When the ligand transfer Cl* + Zn(C2H5)2 → C2H5* + ZnCl(C2H5), which hands C2H5 to a top Cu atom (originally bonded to 3 Cl) on (110) CuCl (surface unit cell of 1.60 nm²) is calculated with HSE06-D3(BJ)//r²SCAN+rVV10 (remark: not checked against measurements; the whole slab distorted, so it may not be the real surface), the ΔE_ads before reaction (negative if bound) is -0.78 eV, the ΔE_rxn (separated reactants → adsorbed products, before desorption) is -0.05 eV and the energy change of reaction at infinite separation of reactants and products, using the lowest-energy form of the surface found is 0.19 eV.